{"formula": "amorphous InGaZnO4 (cooled at 270 K/ps)", "case": "Zn atom (neighbours O at 1.85, 1.88, 2.08 and 2.09 Å; nearest metal In at 3.10 Å; 2.75 Å from the defect) at interstitial H (charge +1; as a hydroxyl; nearest metals In at 2.4 Å, In at 2.6 Å, Zn at 2.8 Å, Zn at 2.8 Å and Ga at 2.8 Å)", "xc": "HSE06 on r2SCAN geometries", "remark": "such values missed their lab check; a learned potential made the glass", "quadrupole coupling C_Q of ⁶⁷Zn [MHz]": -32.2, "field-gradient asymmetry η": 0.73}
{"formula": "Al-doped 4H-SiC (P6₃mc, 3.0×10²¹ cm⁻³, 6.25% of Si sites substituted)", "case": "ordered neutral h-site dopants, 4 C neighbors, undoped-host lattice (r2SCAN), site sym. 3m, w/o SOC", "xc": "TASK on r2SCAN geometries", "remark": "not checked against measurements; another form is close in energy, and other methods may prefer it", "shift of the valence band edge on doping (aligned at the host's cores) [eV]": 0.218, "spectral weight kept by the valence band edge [%]": 78, "share of the valence band edge on Al [%]": 5.4, "shift of the conduction band edge on doping (aligned at the host's cores) [eV]": 0.140, "spectral weight kept by the conduction band edge [%]": 99, "share of the conduction band edge on Al [%]": 1.5}
{"formula": "thermal ALD of Ru on Ru(0001) from RuCl4, then NH3, then H2", "case": "doses: 10 Pa for 2 s then 100 Pa for 10 s then 100 Pa for 10 s, with 5 s purges", "xc": "a mean-field microkinetic model on optB88-vdW//rev-vdW-DF2 (worse than guessing on published processes)", "remark": "this model missed its lab check; no growth of Ru; that may be false, as this functional puts deposition too far uphill", "net Ru growth per cycle (100 °C) [atoms/nm²]": 0.00}
{"formula": "Si(OH)2F-NHSiH3 + H3O⁺ acid hydrolysis reaction in water (Si–N cleavage, silicon nitride cluster model)", "case": "3 additional explicit water molecules, 1 M etchant, associative mechanism", "xc": "ωB97M-V/SMD//B3LYP-D4", "remark": "this method missed its lab check; ωB97M-V's Si-N barriers are far below those from measured etch rates", "gas-phase electronic part of the Gibbs energy barrier at 25 °C [kJ/mol]": -100.7, "continuum solvation part of the Gibbs energy barrier at 25 °C [kJ/mol]": 71.0, "zero-point part of the Gibbs energy barrier at 25 °C [kJ/mol]": 18.5, "thermal enthalpy part of the Gibbs energy barrier at 25 °C [kJ/mol]": -4.7, "entropic (-TΔS) part of the Gibbs energy barrier at 25 °C [kJ/mol]": 62.7}